{"formula": "Ru2GeTi", "sg": "P4/mmm, #123", "xc": "DFT (PBEsol)", "average Fermi velocity [10⁵ m/s]": 3.344, "arithmetic mean of the Voigt and Reuss shear moduli [GPa]": 96.60, "Young's modulus (Voigt–Reuss–Hill average) [GPa]": 255.2, "C11 [GPa]": 396.3, "C12 [GPa]": 168.9, "C13 [GPa]": 146.1}
{"formula": "Ag (silver)", "case": "biaxially strained by -0.75% in the (001) plane", "xc": "DFT (PBEsol)", "average Fermi velocity [10⁵ m/s]": 14.13, "orientationally averaged unscreened plasma frequency [eV]": 9.204, "ab-plane unscreened plasma frequency [eV]": 9.201, "unscreened plasma frequency along c [eV]": 9.209, "direction-averaged ρλ [10⁻¹⁶ Ω m²]": 8.361, "(ρλ)_ab [10⁻¹⁶ Ω m²]": 8.380, "measured": "unstrained Ag (Fm-3m): plasma energy 8.81 eV, plasma energy 9.1 eV (300 K, infrared Drude fit), plasma energy 9.1 eV (Drude model parameter)"}
{"formula": "Ni3Si (trinickel silicide)", "sg": "Pm-3m, #221", "xc": "LDA+SOC", "average Fermi velocity [10⁵ m/s]": 1.483}
{"formula": "YGa2", "sg": "P6/mmm, #191", "case": "biaxially strained by -2.25% in the (11-20) plane", "xc": "DFT-LDA", "average Fermi velocity [10⁵ m/s]": 6.217}
{"formula": "Au2CuAl", "sg": "I-4m2, #119", "xc": "DFT (PBEsol)", "remark": "doubtful", "average Fermi velocity [10⁵ m/s]": 9.533}
{"formula": "L12 PdCu3", "xc": "vdW-DF-cx", "remark": "doubtful", "average Fermi velocity [10⁵ m/s]": 6.599}
{"formula": "PtCuAl2", "sg": "P-6m2", "xc": "r2SCAN meta-GGA", "remark": "doubtful", "average Fermi velocity [10⁵ m/s]": 6.996}
{"formula": "YSi2 (yttrium disilicide)", "sg": "P6/mmm, #191", "xc": "DFT (PBEsol)", "remark": "doubtful", "average Fermi velocity [10⁵ m/s]": 6.583}